Computed values

a Janus H-MoSTe monolayer (Te-Mo-S, S facing up) on a single WSe2 layer in AbA CaC registry (stacking listed bottom to top, anions in uppercase, layers strained to a common in-plane lattice constant) was studied in rev-vdW-DF2 (remark: not checked against measurements), where its potential step ΔV (upper minus lower vacuum) equals -1329.5 mV, its rigid-layer shear mode frequency equals 16.4 cm^-1 and its interlayer breathing frequency ωLB in the rigid-layer model equals 26.9 cm^-1. 2L MoSe2 (3R, AbA/BcB) (stacking listed bottom to top, anions in uppercase) was studied in rev-vdW-DF2 (remark: not checked against measurements), where its potential step ΔV (upper minus lower vacuum) equals -54.5 mV, its rigid-layer shear mode frequency equals 17.8 cm^-1, its interlayer breathing frequency ωLB in the rigid-layer model equals 29.5 cm^-1, its energy difference between the two topmost valence bands at K equals 59 meV and its interlayer electrostatic potential difference (top minus bottom, averaged over each layer's atoms) equals -51.8 mV. a bilayer of α-In2Se3-type Ga2Se3 (fourfold side down) in AbBcA BcCaB stacking (stacking listed bottom to top, anions in uppercase) was studied in optB86b-vdW (remark: not checked against measurements; rough, as the gap is nearly or fully closed), where its potential step ΔV (upper minus lower vacuum) equals -2017.1 mV, its rigid-layer shear mode frequency equals 13.8 cm^-1 and its interlayer breathing frequency ωLB in the rigid-layer model equals 22.2 cm^-1. an antiparallel two-layer stack with ZrS2 below, HfS2 above and atomic planes ordered AbC AcB from the bottom up (stacking listed bottom to top, anions in uppercase, layers strained to a common in-plane lattice constant) was studied in optB86b-vdW (remark: not checked against measurements), where its potential step ΔV (upper minus lower vacuum) equals 69.2 mV, its rigid-layer shear mode frequency equals 15.4 cm^-1 and its interlayer breathing frequency ωLB in the rigid-layer model equals 35.7 cm^-1. a 5-layer stack of MoS2 in AbA BcB AbA BaB CbC stacking (stacking listed bottom to top, anions in uppercase) was studied in HSE06-D3(BJ) on r²SCAN+rVV10 geometries (remark: not checked against measurements), where its potential step ΔV (upper minus lower vacuum) equals 51.9 mV and its perpendicular 2D polarization P⊥ (positive from bottom to top) equals 0.460 pC/m. a 5-layer stack of WSe2 in AbA BcB AbA BcB CbC stacking (stacking listed bottom to top, anions in uppercase) was studied in HSE06-D3(BJ) on r²SCAN+rVV10 geometries (remark: not checked against measurements), where its potential step ΔV (upper minus lower vacuum) equals -45.4 mV and its perpendicular 2D polarization P⊥ (positive from bottom to top) equals -0.402 pC/m. Within rev-vdW-DF2, a bilayer of GaSe-type In2SSe (Se-In-In-S from the bottom) on InSe in AbbA AbbA stacking (stacking listed bottom to top, anions in uppercase, layers strained to a common in-plane lattice constant) (remark: not checked against measurements) is found to have a potential step ΔV (upper minus lower vacuum) of -232.5 mV. Within optB86b-vdW, 1L PtS2 on 1L HfS2 in parallel orientation with AbC BcA registry (stacking listed bottom to top, anions in uppercase, layers strained to a common in-plane lattice constant) (remark: not checked against measurements) is found to have a potential step ΔV (upper minus lower vacuum) of -32.6 mV, a rigid-layer shear mode frequency of 12.5 cm^-1 and an interlayer breathing frequency ωLB in the rigid-layer model of 30.2 cm^-1. 2L PtSe2 with antiparallel AbC-AcB stacking order (stacking listed bottom to top, anions in uppercase) was studied in optB86b-vdW (remark: not checked against measurements), where its potential step ΔV (upper minus lower vacuum) equals 84.3 mV, its rigid-layer shear mode frequency equals 18.2 cm^-1, its interlayer breathing frequency ωLB in the rigid-layer model equals 27.4 cm^-1 and its interlayer electrostatic potential difference (top minus bottom, averaged over each layer's atoms) equals 71.7 mV. Within optB86b-vdW, a bilayer of WSSe (S-W-Se from the bottom) on MoSSe (S-Mo-Se from the bottom) in AbA AbA stacking (sites lettered from the bottom, anions in capitals, strained to a common lattice) (remark: not checked against measurements) is found to have a potential step ΔV (upper minus lower vacuum) of 1438.1 mV. Within HSE06-D3(BJ) on r²SCAN+rVV10 geometries, a parallel bilayer of SnS2 on ZrS2 in AbC AbC stacking (sites lettered from the bottom, anions in capitals, strained to a common lattice) (remark: not checked against measurements) is found to have a potential step ΔV (upper minus lower vacuum) of -19.5 mV. an antiparallel bilayer of GaSe-type AlS on H-MoTe2 in AbA AccA stacking (stacking listed bottom to top, anions in uppercase, layers strained to a common in-plane lattice constant) was studied in rev-vdW-DF2 (remark: not checked against measurements), where its potential step ΔV (upper minus lower vacuum) equals 19.3 mV. Within HSE06-D3(BJ) on r²SCAN+rVV10 geometries, 2L PtS2 with antiparallel AbC-AcB stacking order (2 GPa pressure applied perpendicular to the layers, first letter is the lowest site, anion sites in capitals) (remark: not checked against measurements) is found to have a potential step ΔV (upper minus lower vacuum) of 134.4 mV. a bilayer of WSSe (Se-W-S from the bottom) on MoSe2 in AbA BcB stacking (sites lettered from the bottom, anions in capitals, strained to a common lattice) was studied in rev-vdW-DF2 in Quantum ESPRESSO on VASP's geometries (remark: not checked against measurements; a Janus layer's step is sensitive to this code's pseudopotentials), where its potential step ΔV (upper minus lower vacuum) equals -649.4 mV. 2L SnSe2 with antiparallel AbC-AcB stacking order (2 GPa pressure applied perpendicular to the layers, first letter is the lowest site, anion sites in capitals) was studied in optB86b-vdW (remark: not checked against measurements), where its potential step ΔV (upper minus lower vacuum) equals 43.8 mV, its rigid-layer shear mode frequency equals 25.3 cm^-1, its interlayer breathing frequency ωLB in the rigid-layer model equals 39.2 cm^-1 and its interlayer electrostatic potential difference (top minus bottom, averaged over each layer's atoms) equals 50.0 mV. Within rev-vdW-DF2, 2L α-In2Se3 (AbBcA/BaCcB, tetrahedral sides outward) (biaxial strain of -4%, stacking sequence read from the bottom up, capital letters denote anions) (remark: not checked against measurements; a layer's own planes slip at some shifts, so it may keep its form only by symmetry) is found to have a potential step ΔV (upper minus lower vacuum) of 21.8 mV, a rigid-layer shear mode frequency of 11.5 cm^-1, an interlayer breathing frequency ωLB in the rigid-layer model of 21.0 cm^-1 and an interlayer electrostatic potential difference (top minus bottom, averaged over each layer's atoms) of 22.9 mV. Within HSE06-D3(BJ) on r²SCAN+rVV10 geometries, a 7-layer stack of BN in Ab Bc Ca Ab Bc Ca Ab stacking (stacking listed bottom to top, anions in uppercase) (remark: not checked against measurements) is found to have a potential step ΔV (upper minus lower vacuum) of 701.5 mV and a perpendicular 2D polarization P⊥ (positive from bottom to top) of 6.211 pC/m. Within rev-vdW-DF2, a bilayer of α-In2Se3-type In2S3 (fourfold side down) in AbBcA CaAbC stacking (sites lettered from the bottom, anions in capitals) (remark: not checked against measurements; rough, as the gap is nearly or fully closed; a layer's own planes slip at some shifts, so it may keep its form only by symmetry) is found to have a potential step ΔV (upper minus lower vacuum) of -2557.2 mV, a rigid-layer shear mode frequency of 13.8 cm^-1 and an interlayer breathing frequency ωLB in the rigid-layer model of 25.8 cm^-1. Within optB86b-vdW, two-layer InSe in parallel orientation (lower layer AbbA, upper layer BccB) (1 GPa pressure applied perpendicular to the layers, first letter is the lowest site, anion sites in capitals) (remark: not checked against measurements) is found to have a potential step ΔV (upper minus lower vacuum) of -12.7 mV, a rigid-layer shear mode frequency of 16.4 cm^-1, an interlayer breathing frequency ωLB in the rigid-layer model of 29.2 cm^-1 and an interlayer electrostatic potential difference (top minus bottom, averaged over each layer's atoms) of -13.4 mV. an antiparallel bilayer of SnS2 in AbC AcB stacking (sites lettered from the bottom, anions in capitals) was studied in r²SCAN+rVV10 (remark: not checked against measurements), where its potential step ΔV (upper minus lower vacuum) equals 7.2 mV, its interlayer electrostatic potential difference (top minus bottom, averaged over each layer's atoms) equals 7.1 mV and its interlayer charge transfer (electrons moved from the lower to the upper layer) equals -0.22 ×10¹² cm⁻². a parallel bilayer of CdI2-type ZnCl2 on H-MoTe2 midway between AbA BcA and AbA CaB stacking (stacking listed bottom to top, anions in uppercase, layers strained to a common in-plane lattice constant) was studied in optB86b-vdW (remark: not checked against measurements), where its potential step ΔV (upper minus lower vacuum) equals 118.7 mV. Within optB86b-vdW, Janus MoSSe (Se-Mo-S from bottom to top) on monolayer MoSe2 with AbA CaC stacking (stacking listed bottom to top, anions in uppercase, layers strained to a common in-plane lattice constant) (remark: not checked against measurements) is found to have a potential step ΔV (upper minus lower vacuum) of -698.8 mV, a rigid-layer shear mode frequency of 18.2 cm^-1 and an interlayer breathing frequency ωLB in the rigid-layer model of 30.4 cm^-1. an antiparallel bilayer of SnS2 on HfS2 midway between AbC AcB and AbC BaC stacking (stacking listed bottom to top, anions in uppercase, layers strained to a common in-plane lattice constant) was studied in HSE06-D3(BJ) on r²SCAN+rVV10 geometries (remark: not checked against measurements), where its potential step ΔV (upper minus lower vacuum) equals -2.1 mV. Within optB86b-vdW, a parallel bilayer of WS2 in AbA BcB stacking (at +2% biaxial strain, sites lettered from the bottom, anions in capitals) (remark: not checked against measurements) is found to have a potential step ΔV (upper minus lower vacuum) of -64.2 mV, a rigid-layer shear mode frequency of 17.6 cm^-1, an interlayer breathing frequency ωLB in the rigid-layer model of 29.6 cm^-1, an energy difference between the two topmost valence bands at K of 72 meV and an interlayer electrostatic potential difference (top minus bottom, averaged over each layer's atoms) of -63.7 mV.